DFT results

Formula & Symmetry & Case & Theory & Remark & Result & experimental value \\
\hline
rhombohedral Lu$_{6}$TeO$_{12}$ & R$\bar{3}$, #148 & using the Sc$_{6}$TeO$_{12}$ cell parameters & SOGGA11-X & - & calculated band gap E$_{g}$ 7.52 eV & - \\
Ga2Al4As3Sb3 & P3m1 & - & DFT-r2SCAN & - & calculated E$_{g}$ (direct) 0.186 eV & - \\
monoclinic KOsOCl$_{4}$ & C2/m, #12 & uniaxial [010] strain of +0.8% & r²SCAN+D3(BJ) & doubtful: the k-mesh, or the interpolation on it, may be too coarse & largest on-site spin moment 0.668 Bohr magnetons & - \\
trigonal Pb$_{3}$P$_{2}$Se$_{6}$ & P$\bar{3}$, #147 & uniaxial [1$\bar{1}$00] strain of +1% & DFT-HSE06 & - & calculated E$_{g}$ (direct) 1.877 eV; energy relative to the unstrained structure 0.211 meV/atom; stress along the uniaxial loading direction (positive for tension) 0.235 GPa & - \\
monoclinic Au$_{6}$Sn$_{5}$ & C2/c, #15 & - & PET-OMat-S (machine-learned potential) & - & ΔE$_{f}$ -0.15 eV per atom & - \\
triclinic C$_{14}$H$_{10}$N$_{4}$O$_{4}$ & P$\bar{1}$, #2 & uniaxial [100] strain of -2.4% & DFT (LDA) & - & electron band mass 3.23 m_e & - \\
trigonal WTi$_{2}$S$_{6}$ & P$\bar{3}$1m, #162 & - & DFT-PBEsol & doubtful & spin polarization around the Fermi energy -8.20 % & - \\
AuCa2N & Cmcm & - & PET-MAD-S 1.6 (machine-learned potential) & - & ΔE$_{f}$ -0.92 eV per atom & - \\
Ba2SrCaTe4 & P2/m & - & DFT (LDA) & doubtful & electron band mass 0.30 m_e & - \\
orthorhombic Cu$_{4}$Ca$_{2}$SiGeS$_{8}$ & Amm2, #38 & - & DFT (LDA) & doubtful: it includes the strain energy of another functional's geometry & ΔE$_{f}$ -0.96 eV per atom & - \\
Li2HgSiSSe3 & Cm & - & r²SCANh & - & calculated band gap E$_{g}$ 2.24 eV & - \\
trigonal CaMnWO$_{6}$ & P312, #149 & - & MACE-MPA-0 (machine-learned potential) & - & Hill-averaged shear modulus G$_{H}$ 50.03 GPa; Hill-averaged Young's modulus 128.8 GPa; C$_{11}$ 205.8 GPa; C$_{12}$ 89.11 GPa; C$_{13}$ 53.38 GPa; C$_{33}$ 136.4 GPa & - \\
hexagonal ordered Si$_{0.5}$Ge$_{0.5}$ & P$\bar{6}$m2, #187 & ε$_{biax}$ = -1.5% in the (10$\bar{1}$0) plane & GFN1-xTB (tight binding) & - & calculated band gap E$_{g}$ 0.00 eV & Si0.5Ge0.5 (alloy, amorphous): optical gap 1.43 eV (film, hydrogenated a-Si,Ge:H, about 50 at.% Ge, magnetron sputtered, Tauc plot) \\
tetragonal ZrPd$_{5}$Ag$_{2}$ & I4/mmm, #139 & - & DFT-PBEsol & doubtful: two programs disagree under PBEsol & RI at 193 nm 1.017 & - \\
4H-Ag & P6$_{3}$/mmc, #194 & uniaxial [11$\bar{2}$0] strain of -2% & DFT-PBEsol & - & calculated band gap E$_{g}$ 0.00 eV & unstrained Ag (phase not stated): band gap 0 eV (a metal, no gap) \\
Cd5SSe4 & I4/m & - & DFT-HSE06 & doubtful & calculated band gap E$_{g}$ 0.52 eV & - \\
FePdAs & P4/nmm & on the lattice of FePdP & DFT-PBEsol & - & spectral reflectance at 589 nm 50.33 %; RI at 589 nm 2.916; extinction coefficient at 589 nm 2.854; RI at 193 nm 2.030; extinction coefficient at 193 nm 1.745 & - \\
OsO4 & C2/c & at 1.5 GPa & LAK & - & median ħω of optical transitions 6.590 eV & - \\
beta-cristobalite SiO$_{2}$ & I$\bar{4}$2d, #122 & ε$_{biax}$ = +2.4% in the (100) plane & optB88-vdW & - & electron band mass 0.58 m_e & SiO2 (amorphous): electron mass 0.5 m_e (film, tunnelling effective mass, thermally grown thin oxide, Fowler-Nordheim tunnelling) \\
Mn3Hg3S4Te2 & P3m1 & - & DFT-r2SCAN & - & electronic DOS in a window of about ±0.4 eV centered on the Fermi energy 0.053 states/eV per atom; spin polarization around the Fermi energy 17.36 %; largest on-site spin moment 4.472 Bohr magnetons & - \\
trigonal ordered MgS$_{0.125}$Se$_{0.875}$ & P3m1, #156 & - & DFT-r2SCAN & - & ΔE$_{f}$ -1.49 eV per atom & - \\
monoclinic Cs$_{4}$CuAuAs$_{2}$ & C2/m, #12 & - & PET-OMAD-S (machine-learned potential) & without LO-TO splitting & highest optical phonon frequency at Γ 264 cm^-1 & - \\
K2TlInSb2 & Cm & - & PET-MAD-S 1.6 (machine-learned potential) & without LO-TO splitting & highest optical phonon frequency at Γ 151 cm^-1 & - \\
orthorhombic In$_{3}$AlP$_{2}$Sb$_{2}$ & Amm2, #38 & uniaxial [100] strain of +1% & PBE0 & - & calculated E$_{g}$ (direct) 1.258 eV & - \\